Simulation summary

Calculations on In₂PAs (P3m1) with PBE (remark: without LO-TO splitting) yield a top zone-centre optical mode of 288 cm^-1.
With PET-OMAD-S (machine-learned potential), we obtain for a 2D slab of GaS (remark: without LO-TO splitting) a top zone-centre optical mode of 356 cm^-1.